formula & case & theory & remark & electronic reaction energy [eV] & reaction free energy with each gas at 1 bar (200 °C) [eV] & reaction free energy with each gas at 1 bar (300 °C) [eV] & reaction free energy with each gas at 1 bar (400 °C) [eV] \\
\hline
reaction Ru(cymene)(chd)(g) → Ru(s) + cyclo[C(C(CH2)(CH3))CHCHC(CH3)CHCH](g) + C6H6(g) + 2 H2(g) & chd: 1,3-cyclohexadiene, cymene: p-cymene & optB88-vdW//rev-vdW-DF2 & this method missed its lab check, putting depositions too far uphill & 0.30 & -2.30 & -2.74 & -3.19 \\
reaction MoCl5(g) → Mo(s) + 5/2 Cl2(g) & - & RPBE//rev-vdW-DF2 & this method missed its lab check, putting depositions too far uphill & 5.01 & 4.12 & 3.95 & 3.78 \\